DFT results

| compound | symmetry | case | functional | remark | result |
|---|---|---|---|---|---|
| clean m-HfO2(001) | - | C atom (bonded to 3 H and N; one of 2 alike) of intact adsorbed SiMe3(NMe2), adsorbed at an areal density of 0.95/nm² | HSE06 ΔSCF on r2SCAN+rVV10 geometries | not checked against measurements; the surface is metastable, as it has a lower form; a bond of the surface opens | core-level C 1s binding-energy shift (relative to C bonded to 3 H and N in gaseous SiMe3(NMe2)) 0.31 eV |
| hydroxylated α-Al2O3(0001) (15.3 bridging OH/nm²) | - | C atom (bonded to 2 H and 2 C; one of 2 alike) of intact adsorbed Mg(EtCp)2, adsorbed at an areal density of 0.73/nm² | PBEsol ΔSCF on r2SCAN+rVV10 geometries | not checked against measurements; partly dissociated, with a bond stretched by over 18% | core-level C 1s binding-energy shift (relative to C bonded to 2 H and 2 C in gaseous Mg(EtCp)2) -2.35 eV |
| bare (0001) β-Si3N4 | - | C atom (in CH3; bonded to 3 H, and to Si of the surface) of reacted SiMe3(NHSiMe3) (split into C5H16NSi2 (on N and Si) and CH3 (on Si)), adsorbed at an areal density of 0.67/nm² | r2SCAN ΔSCF on r2SCAN+rVV10 geometries | not checked against measurements; the surface is metastable, as it has a lower form; other products may be lower | core-level C 1s binding-energy shift (relative to C bonded to 3 H and Si in gaseous SiMe3(NHSiMe3)) -0.57 eV; initial-state part of the C 1s shift (relative to C bonded to 3 H and Si in gaseous SiMe3(NHSiMe3)) 0.71 eV; final-state (screening) part of the C 1s shift (relative to C bonded to 3 H and Si in gaseous SiMe3(NHSiMe3)) -1.28 eV |
| (OH + H)/Si(100)-(2×1) (one pair per dimer, all OH on one side of the row) | - | C atom (in C12H31MoN4; bonded to 3 H and N; C-N 1.46 Å; one of 2 alike) of reacted Mo(NtBu)2(NMe2)2 (turned into C12H31MoN4 (with H from the slab, on O)), adsorbed at an areal density of 0.42/nm² | PBEsol ΔSCF on r2SCAN+rVV10 geometries | not checked against measurements; the surface is metastable, as it has a lower form; other products may be lower | core-level C 1s binding-energy shift (relative to C bonded to 3 H and N in gaseous Mo(NtBu)2(NMe2)2) -1.24 eV |
| bare AlN(10-10) | - | C atom (bonded to 2 H and C, and to Al of the surface) of intact adsorbed AlEt3, coverage 1.08 per nm² | PBEsol ΔSCF on r2SCAN+rVV10 geometries | not checked against measurements; partly dissociated, with a bond stretched by over 18%; at best metastable, as a reacted form is lower | core-level C 1s binding-energy shift (relative to C bonded to 2 H, C and Al in gaseous AlEt3) -0.15 eV |
| clean m-ZrO2(-111) | - | C atom (bonded to 3 H and In, and to Zr of the surface) of intact adsorbed InMe3, adsorbed at an areal density of 0.75/nm² | PBEsol ΔSCF on r2SCAN+rVV10 geometries | not checked against measurements | core-level C 1s binding-energy shift (relative to C bonded to 3 H and In in gaseous InMe3) -0.99 eV |
| bare bixbyite In2O3(111) | - | C atom (bonded to O and 2 C) of intact adsorbed acetylacetone (enol), coverage 0.56 per nm² | HSE06 ΔSCF on r2SCAN+rVV10 geometries | not checked against measurements; at best metastable, as a reacted form is lower | core-level C 1s binding-energy shift (relative to C bonded to O and 2 C in gaseous Hacac, 1.25, 1.43 and 1.50 Å from its heavy neighbours) -1.93 eV |
| fluorine-terminated (101) surface of α-cristobalite SiO2 with 4.9 F atoms/nm² | - | C atom (bonded to 2 H, N and C; C-N 1.46 Å, C-C 1.53 Å; one of 3 alike) of intact adsorbed Hf(NEtMe)4, adsorbed at an areal density of 0.61/nm² | HSE06 ΔSCF on r2SCAN+rVV10 geometries | not checked against measurements | core-level C 1s binding-energy shift (relative to C bonded to 2 H, N and C in gaseous Hf(NEtMe)4) 0.52 eV |
| hydroxylated wz-ZnO(0001) (5.6 μ-OH nm⁻²) | - | C atom (in CH3O; bonded to 3 H and O) of the adsorbed product of the step OH* + MeOH → OMe* + H2O, adsorbed at an areal density of 0.92/nm² | PBEsol ΔSCF on r2SCAN+rVV10 geometries | not checked against measurements; the slab has an unscreened polarization field; the product may have lower forms | core-level C 1s binding-energy shift (relative to C bonded to 3 H and O in gaseous MeOH) -2.76 eV |
| clean (110) surface of tantalum | - | C atom (in CH2O; bonded to 2 H and O, and to 2 Ta of the surface) of the adsorbed product of the step OMe* → H2C=O* + H* (earlier: OMe is adsorbed alone), adsorbed at an areal density of 0.81/nm² | PBEsol ΔSCF on r2SCAN+rVV10 geometries | not checked against measurements; the product may have lower forms | core-level C 1s binding-energy shift (relative to C bonded to 3 H and O in gaseous MeOH, after adding the adsorbate-free surface's work function) -2.24 eV |
| anatase TiO2(101) fluorinated to 5.2 terminal and 5.2 bridging F per nm² | - | C atom (bonded to 3 H and O) of intact adsorbed MeOH, adsorbed at an areal density of 0.86/nm² | r2SCAN ΔSCF on r2SCAN+rVV10 geometries | not checked against measurements | core-level C 1s binding-energy shift (relative to C bonded to 3 H and O in gaseous MeOH) 0.45 eV; initial-state part of the C 1s shift (relative to C bonded to 3 H and O in gaseous MeOH) 1.94 eV; final-state (screening) part of the C 1s shift (relative to C bonded to 3 H and O in gaseous MeOH) -1.49 eV |
| clean (111) surface of copper | - | C atom (bonded to 3 H and C) of intact adsorbed (1,3-cyclohexadiene)(methylcyclopentadienyl)iridium, adsorbed at an areal density of 0.67/nm² | RPBE ΔSCF on r2SCAN+rVV10 geometries | not checked against measurements; partly dissociated, with a bond stretched by over 18% | core-level C 1s binding-energy shift (relative to C bonded to 3 H and C in gaseous Ir(MeCp)(chd), after adding the adsorbate-free surface's work function) -1.16 eV |
| Ge(100)-(2×1), with one OH and one H on each dimer, and every OH on the same side of the row | - | C atom (in C4H10AlO; bonded to 3 H and Al) of the adsorbed product of the step O-H* + AlMe2(OiPr) → O-AlMe(OiPr)* + CH4, coverage 0.78 per nm² | HSE06 ΔSCF on r2SCAN+rVV10 geometries | not checked against measurements; the product may have lower forms | core-level C 1s binding-energy shift (relative to C bonded to 3 H and Al in gaseous AlMe2(OiPr)) -1.48 eV |
| bare Si0.5Ge0.5(100) slab with surface dimers buckled in a p(2 × 2) pattern | - | C atom (in C2H5; bonded to 3 H and C) of reacted GaEt3 (split into C4H10Ga (on Ge) and C2H5 (on Si)), adsorbed at an areal density of 0.82/nm² | HSE06 ΔSCF on r2SCAN+rVV10 geometries | not checked against measurements; one random arrangement of the alloy; other products may be lower | core-level C 1s binding-energy shift (relative to C bonded to 3 H and C in gaseous GaEt3) -0.97 eV |
| (0001) face of ruthenium with 25% of its hcp hollows filled by oxygen in a 2×2 superstructure | - | C atom (bonded to 3 H and N; C-N 1.47 Å; one of 3 alike) of intact adsorbed Hf(NEtMe)4, adsorbed at an areal density of 0.57/nm² | PBEsol ΔSCF on r2SCAN+rVV10 geometries | not checked against measurements | core-level C 1s binding-energy shift (relative to C bonded to 3 H and N in gaseous Hf(NEtMe)4, a mean over 4 such atoms, after adding the adsorbate-free surface's work function) -0.40 eV |
| Ir(111)-(2×2) with 0.25 ML of O in fcc sites | - | C atom (bonded to 2 H and 2 C) of intact adsorbed CpH, adsorbed at an areal density of 0.98/nm² | PBEsol ΔSCF on r2SCAN+rVV10 geometries | not checked against measurements; a bond of the surface opens | core-level C 1s binding-energy shift (relative to C bonded to 2 H and 2 C in gaseous CpH, after adding the adsorbate-free surface's work function) -1.08 eV |
| clean (110) surface of molybdenum | - | C atom (bonded to 2 H, C and Si) of intact adsorbed (3-aminopropyl)triethoxysilane, adsorbed at an areal density of 0.65/nm² | PBEsol ΔSCF on r2SCAN+rVV10 geometries | not checked against measurements | core-level C 1s binding-energy shift (relative to C bonded to 2 H, C and Si in gaseous APTES, after adding the adsorbate-free surface's work function) 0.02 eV |
| ordered Hf0.5Zr0.5O2 | Pc | pair made of strontium substituting for hafnium and carbon substituting for oxygen, polar orthorhombic phase, Hf and Zr in alternate (001) planes, charge 0, on the O site with 2 Zr at 2.04 to 2.16 Å and 1 Hf at 2.13 Å, atom: C with 2 O at 1.50 to 1.51 Å and 2 Zr at 2.12 to 2.25 Å, part of the defect | HSE06 ΔSCF on r2SCAN geometries | such values missed their lab check | core-level C 1s binding-energy shift (relative to C on O's site at charge -2) 5.17 eV |
| bare (100) face of TiN | - | C atom (bonded to 3 H and N; one of 2 alike) of intact adsorbed SiH3(NMe2), adsorbed at an areal density of 0.86/nm² | PBEsol ΔSCF on r2SCAN+rVV10 geometries | not checked against measurements; the hole is probably overscreened in this small cell | core-level C 1s binding-energy shift (relative to C bonded to 3 H and N in gaseous SiH3(NMe2), after adding the adsorbate-free surface's work function) -2.10 eV |
| clean (111) surface of silver | - | C atom (in C2H6Al; bonded to 3 H and Al; one of 2 alike) of the adsorbed product of the step AlMe3 → AlMe2* + Me*, adsorbed at an areal density of 0.87/nm² | r2SCAN ΔSCF on r2SCAN+rVV10 geometries | not checked against measurements; the product may have lower forms | core-level C 1s binding-energy shift (relative to C bonded to 3 H and Al in gaseous AlMe3, after adding the adsorbate-free surface's work function) -1.79 eV; initial-state part of the C 1s shift (relative to C bonded to 3 H and Al in gaseous AlMe3, after adding the adsorbate-free surface's work function) 0.49 eV; final-state (screening) part of the C 1s shift (relative to C bonded to 3 H and Al in gaseous AlMe3, after adding the adsorbate-free surface's work function) -2.28 eV |
| hydroxylated hexagonal La2O3(0001), with 10.0 OH per nm² | - | C atom (in CH3Al; bonded to 3 H and Al) of the adsorbed product of the step O-H* + O-AlMe2* → (O)2AlMe* + CH4 (earlier: AlMe3 monomer binds at O-H and loses Me as CH4), coverage 0.83 per nm² | r2SCAN ΔSCF on r2SCAN+rVV10 geometries | not checked against measurements; one of several forms of this termination; the surface is metastable, as it has a lower form; the product may have lower forms; a little less sure, as it converged slowly | core-level C 1s binding-energy shift (relative to C bonded to 3 H and Al in gaseous AlMe3) -2.18 eV; final-state (screening) part of the C 1s shift (relative to C bonded to 3 H and Al in gaseous AlMe3) -0.87 eV |
| nitrided SiO2 on the polar faces of 4H-SiC | - | C atom (bonded to 1 H at 1.09 Å, 1 C at 1.70 Å and 2 Si at 1.85 Å; 4.1 Å from the defect's centre; 0.1 Å into the amorphous SiO2 from the interface at the Si face (0001) of 4H-SiC) at an O vacancy with added 2 H (charge +2; 1.3 Å into the amorphous SiO2 from the interface at the Si face (0001) of 4H-SiC) in a stack | r2SCAN ΔSCF on HSE06 geometries | atoms' shifts narrowly missed their lab check; one small model of the interface; includes this model's interface dipole | core-level C 1s binding-energy shift (relative to the mean line inside the 4H-SiC without the defect) 2.71 eV |
| bare (010) β-Ga2O3 | - | C atom (in C4H10Al; bonded to 3 H and C; 2.2 Å above the adsorbate-free surface's top heavy atom) of reacted AlEt3 (split into C4H10Al (on Ga and O) and C2H5 (on Ga)), adsorbed at an areal density of 0.73/nm² | r2SCAN ΔSCF on r2SCAN+rVV10 geometries | not checked against measurements; the surface is metastable, as it has a lower form; other products may be lower | core-level C 1s binding-energy shift (relative to C bonded to 3 H and C in gaseous AlEt3) 0.41 eV; initial-state part of the C 1s shift (relative to C bonded to 3 H and C in gaseous AlEt3) 1.61 eV; final-state (screening) part of the C 1s shift (relative to C bonded to 3 H and C in gaseous AlEt3) -1.20 eV |
| clean (111) surface of palladium | - | C atom (in C6H18N3Ti; bonded to 3 H and N; one of 6 alike) of the adsorbed product of the step Ti(NMe2)4 → Ti(NMe2)3* + NMe2*, adsorbed at an areal density of 0.95/nm² | PBEsol ΔSCF on r2SCAN+rVV10 geometries | not checked against measurements; the product may have lower forms | core-level C 1s binding-energy shift (relative to C bonded to 3 H and N in gaseous Ti(NMe2)4, a mean over 8 such atoms, after adding the adsorbate-free surface's work function) -0.22 eV |